First-principles data

| Formula | Symmetry | Functional | Result |
|---|---|---|---|
| RaLa₂PdO₅ | P4/mbm | r²SCAN with spin–orbit coupling | valence-band spin-splitting energy 0.00 meV; linear spin-splitting coefficient for holes 0.00 eV Å; conduction-band spin splitting 0.00 meV; coefficient α of the linear-in-k spin splitting in the conduction band 0.00 eV Å |
| ZnMnIn4S8 | Cm | r²SCAN+rVV10 | principal EFG component V_zz at the Zn site -1.77 ×10²¹ V/m²; asymmetry parameter η of the Zn EFG tensor 0.38; magnitude of the Zn quadrupole coupling constant 5.22 MHz; highest-frequency Zn NQR line 1.52 MHz; principal EFG component V_zz at the Mn site 0.88 ×10²¹ V/m²; asymmetry parameter η of the Mn EFG tensor 0.14 |
| LiCl2 | P-1 | HSE | theoretical band gap 4.16 eV |
| Nb₅Cr₄Fe | P4/mmm | r²SCAN | reflectivity at 450 nm 59 %; reflectivity at 550 nm 60 %; reflectivity at 633 nm 58 %; reflectivity at 650 nm 58 % |
| Ca₃RhP₂ | Pnma | r²SCAN | principal EFG component V_zz at the Rh site 12.6 ×10²¹ V/m²; asymmetry parameter η of the Rh EFG tensor 0.24 |
| Cs₃As₅O₉ | P31m | HSE | theoretical smallest valence-to-conduction band separation at the same k-point 4.53 eV; theoretical energy gap including spin-orbit interaction 4.45 eV |
| NbMoS₃ | P2₁/m | r²SCAN | average interband ε₂ between 800 and 2500 nm 13 |
| Zr4IrPd | P4/mcc | r²SCAN | energy width ΔE of the hyperbolic window 0.00 eV; average interband ε₂ between 800 and 2500 nm 58 |